DFT results

| formula | case | method | remark | result |
|---|---|---|---|---|
| Mg and Ta co-doped wurtzite GaN (33.3% and 16.7% of cation sites, respectively) | zero stress, one Ga$_{24}$Mg$_{16}$Ta$_{8}$N$_{48}$ SQS supercell, best unconstrained minimum-energy path found for switching 48 f.u. | PBEsol | not checked against measurements | energy barrier to polarisation reversal, ΔE$_{b}$ 45.8 meV per formula unit |
| polar orthorhombic (Pca21) HfO2 with Sr on 3.12% of the cation sites and compensating vacancies on 1.56% of the O sites | (111) film at -1% biaxial strain, one quasi-random Hf31SrO63 cell, lowest unconstrained path found for polarization reversal in 32 formula units | r²SCAN | not checked against measurements | energy barrier to polarisation reversal, ΔE$_{b}$ 38.2 meV per formula unit |
| wurtzite ZnO with Cd on 50% of the cation sites | stress-free, one quasi-random Zn24Cd24O48 cell, lowest unconstrained path found for polarization reversal in 48 formula units | HSE06 on r²SCAN+rVV10 geometries | not checked against measurements | energy barrier to polarisation reversal, ΔE$_{b}$ 46.7 meV per formula unit |
| Ca and Ti co-doped wurtzite AlN (16.7% and 16.7% of cation sites, respectively) | no applied stress, one quasirandom Al$_{32}$Ca$_{8}$Ti$_{8}$N$_{48}$ supercell, single-domain homogeneous reversal by way of the h-BN-type structure | PBEsol | not checked against measurements | energy barrier to polarisation reversal, ΔE$_{b}$ 129.9 meV per formula unit; energy offset of the reversed-polarization state from the starting state, without dopant migration -4.9 meV per formula unit; switched charge density along c divided by two (P$_{s}$) 117.7 μC/cm² |
| wurtzite Al0.75Sc0.25N with La on 16.7% of the cation sites | (0001) film at 0% biaxial strain, one quasi-random Al28Sc12La8N48 cell, uniform polarization reversal through the layered hexagonal structure | PBEsol | not checked against measurements | energy barrier to polarisation reversal, ΔE$_{b}$ 270.0 meV per formula unit; energy offset of the reversed-polarization state from the starting state, without dopant migration -6.5 meV per formula unit; switched charge density along c divided by two (P$_{s}$) 102.4 μC/cm² |
| wurtzite Al$_{0.75}$Sc$_{0.25}$N alloyed with Gd at 2.08% of the cation sites | zero stress, one Al$_{35}$Sc$_{12}$GdN$_{48}$ SQS supercell, best unconstrained minimum-energy path found for switching 48 f.u. | PBEsol | not checked against measurements | energy barrier to polarisation reversal, ΔE$_{b}$ 66.9 meV per formula unit |
| cerium-doped HfO$_{2}$ in the polar Pca2_1 phase, Ce on 6.25% of cation sites | 0% biaxially strained (111) film, disorder represented by a single Hf$_{30}$Ce$_{2}$O$_{64}$ SQS, concerted polarization flip via Pbcm as the oxygens pass between cations from one side of their plane to the other | HSE06 on r²SCAN+rVV10 geometries | not checked against measurements | energy barrier to polarisation reversal, ΔE$_{b}$ 195.4 meV per formula unit |
| wurtzite ZnO with Mg on 33.3% of the cation sites | (0001) film at +1% biaxial strain, one quasi-random Zn32Mg16O48 cell, uniform polarization reversal through the layered hexagonal structure | LDA | not checked against measurements | energy barrier to polarisation reversal, ΔE$_{b}$ 155.9 meV per formula unit; energy offset of the reversed-polarization state from the starting state, without dopant migration -0.1 meV per formula unit |
| orthorhombic (oIII, Pca2_1) HfO$_{2}$ with 1.56% of its oxygen sites left vacant without charge compensation | (111) film at 0% biaxial strain, Hf32O63 cell, uniform polarization reversal through the tetragonal structure | HSE06 on r²SCAN+rVV10 geometries | not checked against measurements | energy barrier to polarisation reversal, ΔE$_{b}$ 77.9 meV per formula unit |
| Mg and Ti co-doped wurtzite AlN (16.7% and 16.7% of cation sites, respectively) | no applied stress, one quasirandom Al$_{32}$Mg$_{8}$Ti$_{8}$N$_{48}$ supercell, single-domain homogeneous reversal by way of the h-BN-type structure | LDA | not checked against measurements | energy barrier to polarisation reversal, ΔE$_{b}$ 61.8 meV per formula unit; energy offset of the reversed-polarization state from the starting state, without dopant migration -1.8 meV per formula unit; switched charge density along c divided by two (P$_{s}$) 124.6 μC/cm² |
| polar Pca2₁ HfO$_{2}$ containing Gd on 6.25% of cation sites together with compensating O-site vacancies on 1.56% of O sites | zero external stress, single Hf$_{30}$Gd$_{2}$O$_{63}$ SQS cell, concerted ferroelectric switching by O migration across the cation layers via Pbcm | LDA | not checked against measurements | energy barrier to polarisation reversal, ΔE$_{b}$ 158.1 meV per formula unit; energy offset of the reversed-polarization state from the starting state, without dopant migration 3.3 meV per formula unit; switched charge density along c divided by two (P$_{s}$) 66.7 μC/cm² |
| cerium-doped ZrO$_{2}$ in the polar Pca2_1 phase, Ce on 6.25% of cation sites | biaxially strained (-2%) (001) film, single Zr$_{30}$Ce$_{2}$O$_{64}$ SQS, coherent polarization reversal through the tetragonal structure | LDA | not checked against measurements | energy barrier to polarisation reversal, ΔE$_{b}$ 25.2 meV per formula unit; energy offset of the reversed-polarization state from the starting state, without dopant migration 2.7 meV per formula unit; switched charge density along c divided by two (P$_{s}$) 57.9 μC/cm² |
| polar orthorhombic (Pca21) Hf0.5Zr0.5O2 with Sc on 6.25% of the cation sites and compensating vacancies on 1.56% of the O sites | (111) film at +1% biaxial strain, one quasi-random Hf15Zr15Sc2O63 cell, uniform polarization reversal with the polar and spacer layers swapping roles | HSE06 on r²SCAN+rVV10 geometries | not checked against measurements | energy barrier to polarisation reversal, ΔE$_{b}$ 44.5 meV per formula unit |
| Pca21-phase ZrO$_{2}$ with Mo on 6.25% and vacancies on 3.12% of the cation sites, the vacancies compensating the dopant charge | zero stress, one Zr$_{29}$Mo$_{2}$O$_{64}$ SQS supercell, best unconstrained minimum-energy path found for switching 32 f.u. | LDA | not checked against measurements | energy barrier to polarisation reversal, ΔE$_{b}$ 21.8 meV per formula unit |
| polar orthorhombic (Pca21) Hf0.5Zr0.5O2 with Mg on 3.12% of the cation sites and compensating vacancies on 1.56% of the O sites | (001) film at 0% biaxial strain, one quasi-random Zr16Hf15MgO63 cell, uniform polarization reversal with the polar and spacer layers swapping roles | LDA | not checked against measurements | energy barrier to polarisation reversal, ΔE$_{b}$ 52.4 meV per formula unit; energy offset of the reversed-polarization state from the starting state, without dopant migration 20.0 meV per formula unit; switched charge density along c divided by two (P$_{s}$) 52.7 μC/cm² |
| polar orthorhombic (Pca21) HfO2 with Y on 6.25% of the cation sites, Sc on 6.25% of the cation sites and compensating vacancies on 3.12% of the O sites | stress-free, one quasi-random Hf28Y2Sc2O62 cell, uniform polarization reversal with the polar and spacer layers swapping roles | r²SCAN | not checked against measurements | energy barrier to polarisation reversal, ΔE$_{b}$ 46.7 meV per formula unit; energy offset of the reversed-polarization state from the starting state, without dopant migration 16.9 meV per formula unit; switched charge density along c divided by two (P$_{s}$) 43.7 μC/cm² |
| wurtzite AlN alloyed with Cr at 25% of the cation sites | no applied stress, one quasirandom Al$_{36}$Cr$_{12}$N$_{48}$ supercell, single-domain homogeneous reversal by way of the h-BN-type structure | r²SCAN | not checked against measurements; a structure has almost no gap, so the k-mesh may be too coarse; an electronic state is unsure | energy barrier to polarisation reversal, ΔE$_{b}$ 83.3 meV per formula unit; energy offset of the reversed-polarization state from the starting state, without dopant migration 0.1 meV per formula unit |
| Lu- and Ta-codoped o-HfO$_{2}$ (Pca2₁), Lu at 12.5% and Ta at 12.5% of the cation sublattice | unstressed, a single quasi-random Hf$_{24}$Lu$_{4}$Ta$_{4}$O$_{64}$ supercell, uniform P reversal in which polar and spacer layers trade places | r²SCAN | not checked against measurements; another path to the same state is lower | energy barrier to polarisation reversal, ΔE$_{b}$ 47.2 meV per formula unit |
| Sc- and Nb-codoped o-Hf$_{0.5}$Zr$_{0.5}$O$_{2}$ (Pca2₁), Sc at 12.5% and Nb at 12.5% of the cation sublattice | unstressed, a single quasi-random Hf$_{12}$Zr$_{12}$Sc$_{4}$Nb$_{4}$O$_{64}$ supercell, uniform P reversal in which polar and spacer layers trade places | PBEsol | not checked against measurements; another path to the same state is lower | energy barrier to polarisation reversal, ΔE$_{b}$ 77.7 meV per formula unit |
| polar Pca2₁ Hf$_{0.5}$Zr$_{0.5}$O$_{2}$ containing Ca on 3.12% of cation sites together with compensating O-site vacancies on 1.56% of O sites | -1% biaxially strained (111) film, disorder represented by a single Zr$_{16}$Hf$_{15}$CaO$_{63}$ SQS, concerted polarization flip via Pbcm as the oxygens pass between cations from one side of their plane to the other | HSE06 on r²SCAN+rVV10 geometries | not checked against measurements | energy barrier to polarisation reversal, ΔE$_{b}$ 175.6 meV per formula unit |
| polar Pca2₁ ZrO$_{2}$ containing Y on 6.25% of cation sites together with compensating O-site vacancies on 1.56% of O sites | -2% biaxially strained (111) film, disorder represented by a single Zr$_{30}$Y$_{2}$O$_{63}$ SQS, concerted polarization flip via Pbcm as the oxygens pass between cations from one side of their plane to the other | HSE06 on r²SCAN+rVV10 geometries | not checked against measurements | energy barrier to polarisation reversal, ΔE$_{b}$ 152.6 meV per formula unit |
| wurtzite Al$_{0.75}$Sc$_{0.25}$N alloyed with La at 8.33% of the cation sites | (0001) thin film, in-plane biaxial strain -3%, one Al$_{32}$Sc$_{12}$La$_{4}$N$_{48}$ quasirandom supercell, homogeneous ferroelectric switching along the path through the planar h-BN-like configuration | HSE06 on r²SCAN+rVV10 geometries | not checked against measurements | energy barrier to polarisation reversal, ΔE$_{b}$ 463.1 meV per formula unit |
| polar orthorhombic (Pca21) HfO2 with Al on 12.5% of the cation sites, Ce on 6.25% of the cation sites and compensating vacancies on 3.12% of the O sites | stress-free, one quasi-random Hf26Al4Ce2O62 cell, lowest unconstrained path found for polarization reversal in 32 formula units | r²SCAN+rVV10 | not checked against measurements; the path passes a structure below both polar states | energy barrier to polarisation reversal, ΔE$_{b}$ 15.0 meV per formula unit |
| wurtzite Al$_{0.83}$Sc$_{0.17}$N alloyed with Ga at 16.7% of the cation sites | zero stress, one Al$_{32}$Sc$_{8}$Ga$_{8}$N$_{48}$ SQS supercell, best unconstrained minimum-energy path found for switching 48 f.u. | r²SCAN+rVV10 | not checked against measurements | energy barrier to polarisation reversal, ΔE$_{b}$ 79.7 meV per formula unit |
| wurtzite Al$_{0.67}$Sc$_{0.33}$N alloyed with Gd at 8.33% of the cation sites | no applied stress, one quasirandom Al$_{28}$Sc$_{16}$Gd$_{4}$N$_{48}$ supercell, single-domain homogeneous reversal by way of the h-BN-type structure | PBEsol | not checked against measurements | energy barrier to polarisation reversal, ΔE$_{b}$ 72.6 meV per formula unit; energy offset of the reversed-polarization state from the starting state, without dopant migration 4.7 meV per formula unit |
| polar orthorhombic (Pca2_1) Hf$_{0.5}$Zr$_{0.5}$O$_{2}$, La on 6.25% of cation sites, Ge on 3.12% of cation sites, compensating O vacancies on 1.56% of O sites | unstressed, a single quasi-random Zr$_{15}$Hf$_{14}$La$_{2}$GeO$_{63}$ supercell, uniform P reversal in which polar and spacer layers trade places | r²SCAN+rVV10 | not checked against measurements; includes an atom's hop to another site | energy barrier to polarisation reversal, ΔE$_{b}$ 32.8 meV per formula unit; energy offset of the reversed-polarization state from the starting state, without dopant migration -7.4 meV per formula unit; switched charge density along c divided by two (P$_{s}$) 48.8 μC/cm² |
| polar Pca2₁ phase of Hf$_{0.5}$Zr$_{0.5}$O$_{2}$ with 6.25 cat.% Ga and F on 3.12% of anion sites | unstressed, a single quasi-random Hf$_{15}$Zr$_{15}$Ga$_{2}$O$_{62}$F$_{2}$ supercell, uniform P reversal in which polar and spacer layers trade places | r²SCAN+rVV10 | not checked against measurements; another path to the same state is lower | energy barrier to polarisation reversal, ΔE$_{b}$ 86.0 meV per formula unit |
| wurtzite GaN with Sc on 41.7% of the cation sites | (0001) film at +1% biaxial strain, one quasi-random Ga28Sc20N48 cell, uniform polarization reversal through the layered hexagonal structure | LDA | not checked against measurements | energy barrier to polarisation reversal, ΔE$_{b}$ 186.8 meV per formula unit; energy offset of the reversed-polarization state from the starting state, without dopant migration -1.6 meV per formula unit |
| wurtzite GaN alloyed with Lu at 33.3% of the cation sites | zero stress, one Ga$_{32}$Lu$_{16}$N$_{48}$ SQS supercell, best unconstrained minimum-energy path found for switching 48 f.u. | PBEsol | not checked against measurements | energy barrier to polarisation reversal, ΔE$_{b}$ 68.1 meV per formula unit |
| wurtzite ZnO alloyed with Ca at 25% of the cation sites | zero stress, one Zn$_{36}$Ca$_{12}$O$_{48}$ SQS supercell, best unconstrained minimum-energy path found for switching 48 f.u. | r²SCAN | not checked against measurements | energy barrier to polarisation reversal, ΔE$_{b}$ 42.8 meV per formula unit |
| wurtzite GaN alloyed with B at 4.17% of the cation sites | (0001) thin film, in-plane biaxial strain -1%, one Ga$_{46}$B$_{2}$N$_{48}$ quasirandom supercell, homogeneous ferroelectric switching along the path through the planar h-BN-like configuration | HSE06 on r²SCAN+rVV10 geometries | not checked against measurements | energy barrier to polarisation reversal, ΔE$_{b}$ 574.2 meV per formula unit |
| wurtzite-type AlN containing Si at 18.8% of cation sites and charge-balancing cation vacancies at 6.25% of cation sites | zero stress, one Al$_{36}$Si$_{9}$N$_{48}$ SQS supercell, best unconstrained minimum-energy path found for switching 48 f.u. | HSE06 on r²SCAN+rVV10 geometries | not checked against measurements | energy barrier to polarisation reversal, ΔE$_{b}$ 75.7 meV per formula unit |